Calculated properties

With ωB97M-V/SMD//B3LYP-D4, we obtain for the cleavage of the Ge–O bond of the germanium silicate cluster model GeF3-OSi(OH)3 by OH⁻ in water (associative pathway, 3 additional explicit waters, etchant concentration 1 mol/L) (remark: this method missed its lab check) an electronic energy of the fourth transition state relative to the separated reactants (2 H transfers) of -186.8 kJ/mol, an electronic energy of the fourth intermediate relative to the separated reactants (adduct) of -191.6 kJ/mol, an electronic energy of the fifth transition state relative to the separated reactants (H transfer) of -188.3 kJ/mol, an electronic energy of the fifth intermediate relative to the separated reactants (adduct) of -202.2 kJ/mol, an electronic energy of the sixth transition state relative to the separated reactants (Ge-O breaks) of -199.8 kJ/mol and an electronic energy of the product complex relative to the separated reactants of -217.1 kJ/mol.

With r2SCAN ΔSCF on r2SCAN+rVV10 geometries, we obtain for a C atom (in C5HF6O2; bonded to H and 2 C) of reacted hexafluoroacetylacetone (enol) (split into C5HF6O2 (on Cu) and H (on O)) on clean Cu2O(111) (surface coverage 0.81 nm⁻²) (remark: not checked against measurements; another termination may be more stable; the surface is metastable, as it has a lower form; includes a rearrangement of the slab; other products may be lower; less sure, as electrons probably drifted into a level that the hole pulls down) a core-level C 1s binding-energy shift (relative to C bonded to H and 2 C in gaseous Hhfac) of -2.11 eV and a final-state (screening) part of the C 1s shift (relative to C bonded to H and 2 C in gaseous Hhfac) of -2.08 eV.

Calculations on the etch step *Y + *OH + HF(g) → *Y-F + H2O(g) (HF turning OH into H2O; once the site has reacted with 1 HF) on bare bixbyite Y2O3(111) (1.94 nm² cell) with rev-vdW-DF2//r2SCAN+rVV10 (remark: not checked against measurements; a higher saddle may lie on the way; the barrier may be largely the molecule's release from another site) yield an activation barrier (from the adsorbed state) of 1.02 eV, a transition-state energy (relative to the separated reactants) of -0.08 eV and a reverse barrier (from the adsorbed products) of 1.26 eV.

Calculations on an O atom (bonded to 1 Ga and 2 Zn; 3.21 Å from the defect) at an O vacancy (charge 0; the missing O was bonded to 3 Ga; nearest metals Ga at 1.5 Å, Ga at 1.8 Å, Ga at 2.4 Å, Zn at 3.2 Å and Ga at 3.5 Å) in amorphous gallium zinc oxide with an atomic Ga:Zn ratio of 5:1 with r2SCAN (remark: such values missed their lab check; a learned potential made the glass) yield a quadrupole coupling C_Q of ¹⁷O of 5.92 MHz and a field-gradient asymmetry η of 0.38.

With rev-vdW-DF2, we obtain for subsurface interstitial O under the Si/Ti-terminated C54-TiSi2(131) surface (axes a < b < c, the most weakly bound atom of an adsorbed layer of 5.4 O atoms/nm² (4 per cell), with the others left on the surface, most stable site up to 2.15 Å deep) (remark: this method missed its lab check on pure metals; metastable, as a structure with another adatom moved lies lower) an energy relative to O on the surface of 1.64 eV.

With ωB97X-D3(BJ), we obtain for the product complex of the gas-phase abstraction Al(CH3CH(CH3)O)(CH3)2 + O → Al(CH3C(CH3)O)(CH3)2 + OH (triplet spin state) a C-H distance (bond that the reaction breaks) of 4.40 Å, a C-H Mayer bond order (bond that the reaction breaks) of 0.00, a O-H distance (bond that the reaction forms) of 0.96 Å and a O-H Mayer bond order (bond that the reaction forms) of 0.94.

Calculations on V_Si on Si-terminated C40-NbSi2(10-11) (outermost atoms shifted to the lowest-energy configuration found without enlarging the as-cut cell) with RPBE (remark: the same calculation in r2SCAN missed its lab check on pure metals' adatoms; its lowest form is 2 × Si vacancy plus Si adatom; a lower path may exist; this form of the face wouldn't be stable in equilibrium) yield a migration barrier (along [010]) of 1.05 eV, an activation energy of diffusion, formation plus migration (along [010], stoichiometric crystal at 300 °C) of 1.36 eV, a migration barrier counted from the lowest metastable state on its path (along [010]) of 0.98 eV, a saddle-point energy relative to the unreconstructed defect (along [010]) of 0.99 eV, a migration barrier (across [010]) of 1.07 eV and an activation energy of diffusion, formation plus migration (across [010], stoichiometric crystal at 300 °C) of 1.38 eV.

Calculations on Ta on In's site in InAl3P4 in P-43m (an ordered alloy) with DD-RSH-CAM (remark: a charge may not be stable) yield a lowest stable charge of -1 e.

Calculations on Si_Al-Ge_Al in w-aluminum nitride (charge -1, spin 1/2, about Cs symmetry, nucleus: Al with 4 N at 1.87 to 1.92 Å, 2.86 Å from the atom with the most spin, mean of 2 alike) with PBEsol on HSE06 geometries (remark: this charge is never the stable one) yield a quadrupole coupling eQVzz/h of ²⁷Al of -2.71 MHz and a net spin on the atom (in its Voronoi cell) of 0.055 electrons.

Calculations on AlCl2F(a) → AlClF(a) + Cl(a) on the Al-terminated (10-11) face of Ni2Al3 with rev-vdW-DF2 (remark: this method missed its lab check) yield an activation barrier from the adsorbed reactant of 0.47 eV and an energy of the transition state relative to the gas-phase reactant of -2.10 eV.

With rev-vdW-DF2, we obtain for CHCHC adsorbed on η2-CuAl(001) terminated by Al and Cu (axes b < c < a) a net Bader charge on the adsorbate of -2.21 e, a work function change on adsorption (one adsorbate per 1.23 nm²) of 0.15 eV and a highest harmonic wavenumber of the adsorbate of 3031 cm-1.

With r2SCAN+rVV10, we obtain for the reaction Cl(g) → Cl(surface) on initially clean Ru(10-10) after adsorption of 17.4 Cl atoms per nm² (0.92 nm² slab cell) (remark: this method missed its lab check; a rebuilt layer, which a real surface needn't reach; its electronic state is in doubt; r2SCAN+rVV10's magnetism here may be an artefact) a mean reaction energy (from zero up to this coverage) of -2.90 eV.